DFT results

calcium at the coincidence interface joining Cu(111) to bcc Ta(110), 0.78 nm² of interface per solute atom, supercell with 14:10 surface cells, rotation angle 10.2°, in-plane strains in Ta of 3.1% and -2.7% by RPBE (remark: not checked against measurements; an idealized interface, with no sites tried inside the Ta) -> E_seg at the most favorable segregation site, relative to a substitutional site in bulk Cu (negative if bound) -0.59 eV
Ru at the Σ19 (331)[1-10] symmetric tilt grain boundary in fcc Cu, substituting for Cu 3.3 Å from the boundary plane, one solute atom per 1.11 nm² by r2SCAN (remark: this method missed its lab check) -> E_seg vs. substitutional solute in bulk Cu (E_seg < 0: segregation favored) 0.04 eV
Ge at the Cu(111)/TiN(111) coincidence interface with Ti-terminated TiN, 1 solute per 0.66 nm², 4:3 surface unit cell match, twist angle 30°, TiN strain -2.4% and -2.4% by RPBE (remark: not checked against measurements; an idealized interface, with no sites tried inside the TiN) -> E_seg at the most favorable segregation site, relative to a substitutional site in bulk Cu (negative if bound) -0.51 eV
Ta at the coincidence interface of Cu(111) with two sheets of graphene, substituting on the most compressed Cu site, one solute atom per 0.66 nm², matched at 12:13 surface cells, rotated by 16.1°, graphene strained by -1.5% and -1.5% by r2SCAN+rVV10 (remark: not checked against measurements; an idealized interface, with no sites tried inside the graphene) -> E_seg vs. substitutional solute in bulk Cu (E_seg < 0: segregation favored) 0.00 eV
Hf at the Cu(111)/α-quartz SiO2(0001) coincidence interface with O-terminated SiO2, substituting at the most open Cu lattice site, areal density one solute per 0.66 nm², 4:1 cell matching, rotation angle 0°, SiO2 in-plane strains of 2.8% and 2.8% by r2SCAN (remark: not checked against measurements; an idealized interface, with no sites tried inside the SiO2; may depend strongly on the coverage; the solute relaxes over 1 Å off that site) -> E_seg vs. substitutional solute in bulk Cu (E_seg < 0: segregation favored) -4.29 eV
Ir solute at the CSL-matched Cu(111)‖Ru(0001) interface, 0.72 nm² of interface per solute atom, supercell with 13:12 surface cells, rotation angle 16.1°, in-plane strains in Ru of -2.7% and -2.7% by RPBE (remark: not checked against measurements; an idealized interface, with no sites tried inside the Ru) -> E_seg at the most favorable segregation site, relative to a substitutional site in bulk Cu (negative if bound) -0.20 eV
Bi-segregated Cu(111)/wz-AlN(000-1) coincidence interface, N-terminated, substituting at the most open Cu lattice site, areal density one solute per 0.72 nm², 13:9 cell matching, rotation angle 13.9°, AlN in-plane strains of -2.2% and -2.2% by r2SCAN (remark: not checked against measurements; an idealized interface, with no sites tried inside the AlN; the cell's two interfaces act on each other across the thin layer; may depend strongly on the coverage) -> E_seg vs. substitutional solute in bulk Cu (E_seg < 0: segregation favored) -1.11 eV
interfacial Ga in the Cu(111)/N-TaN(0001) coincidence interface (N-terminated TaN, WC structure type), substituting on the most compressed Cu site, one solute atom per 0.66 nm², matched at 4:3 surface cells, rotated by 30°, TaN strained by -0.6% and -0.6% by r2SCAN (remark: not checked against measurements; an idealized interface, with no sites tried inside the TaN) -> E_seg vs. substitutional solute in bulk Cu (E_seg < 0: segregation favored) -0.04 eV